Computed values

Calculations on tantalum interstitial at the 90° Shockley partial in Si in Fd-3m, no. 227 (Burgers vector 1/6⟨112⟩, line along ⟨110⟩, glide plane (111), core structure: glide set, with the single-period reconstruction, one defect per 15.4 Å of line) with dielectric-dependent r²SCAN hybrid on r²SCAN geometries (remark: the same calculation in r2SCAN missed its lab check; the clean core has a lower form, which was corrected for) yield a binding energy to the dislocation in charge state 0 (positive = attractive) of 0.93 eV. Calculations on Ni dopant on the In sublattice at the P-core Lomer dislocation (pure edge) in InP in F-43m, no. 216 (Burgers vector 1/2⟨110⟩, line along ⟨110⟩, glide plane (001), core structure: 5/7 ring, one defect per 16.7 Å of line) with r²SCAN (remark: this method missed its lab check in Si; includes the potential of a charged line, which depends on the cell; the crystal between the cell's cores is strongly sheared) yield a binding energy to the dislocation in charge state -1 (positive = attractive) of 0.89 eV. Calculations on O_C at the Si core of the 90° Shockley partial dislocation in SiC in F-43m, no. 216 (Burgers vector 1/6⟨112⟩, line along ⟨110⟩, glide plane (111), core structure: glide set, with the double-period reconstruction, one defect per 12.3 Å of line) with r²SCAN (remark: this method missed its lab check in Si) yield a dislocation binding energy for a Fermi level 0.52 eV above the valence band maximum, positive if attractive of 0.78 eV and a dislocation binding energy for a Fermi level 1.72 eV above the valence band maximum, positive if attractive of 1.52 eV. With GGA-PBEsol, we obtain for Sb solute substituting for Ta at the 71° mixed dislocation with Burgers vector 1/2⟨111⟩ in Ta in Im-3m, no. 229 (1/2⟨111⟩(110) slip system, dislocation line along ⟨111⟩, one defect every 8.5 Å along the dislocation) (remark: the same calculation in r2SCAN missed its lab check) a defect–dislocation interaction energy, with attraction counted as positive of 0.25 eV. Calculations on C on Ga's site at the As core of the Frank partial of vacancy type in GaAs in F-43m (Burgers vector 1/3⟨111⟩, line along ⟨110⟩, fault plane (111), lowest core structure found, one defect per 16.0 Å of line) with HSE06 on r²SCAN geometries (remark: the same calculation in r2SCAN missed its lab check in Si; the clean core has a lower form, which was corrected for) yield an E_b to the dislocation (E_b > 0 attractive), E_F at midgap, q_core = 0, q_bulk = +1 of 1.15 eV, a binding energy to the dislocation in charge state +1 (positive = attractive) of 1.04 eV, a binding energy to the dislocation in charge state 0 (positive = attractive) of 1.66 eV and a binding energy to the dislocation in charge state -1 (positive = attractive) of 1.84 eV.